Li₂VF₆ in R3̄ by r2SCAN+rVV10 -> formation enthalpy -3.15 eV atom⁻¹
KSc₃Te₄ in R3̄m by r2SCAN+rVV10 -> formation enthalpy -1.43 eV atom⁻¹
WPN in P6₃mc by HSE06 -> formation enthalpy -0.42 eV atom⁻¹
Sr₂AlV₂O₉ in P2₁/m by r2SCAN+U -> formation enthalpy -2.84 eV atom⁻¹
Rb2VPN4 in F-43m by r²SCAN -> formation enthalpy -0.86 eV atom⁻¹
PdCu₃Ga₂ in P3̄m1 by r²SCAN -> formation enthalpy -0.24 eV atom⁻¹
WTeO₆ in P2₁/c by r2SCAN+U -> formation enthalpy -1.61 eV atom⁻¹
Cd₃S₂Cl₂ in I2₁3 by r²SCAN -> formation enthalpy -0.97 eV atom⁻¹
In2Se5 in P21/m by r2SCAN+rVV10 -> formation enthalpy -0.43 eV atom⁻¹
SrCoN in P42/mmc by r²SCAN -> formation enthalpy -0.58 eV atom⁻¹
KHf₈B₁₈ in P6/mmm by r²SCAN -> formation enthalpy -0.91 eV atom⁻¹
Ag₃₂Pt(SO₄)₈Te₇ in R3 by r2SCANh -> formation enthalpy -0.75 eV atom⁻¹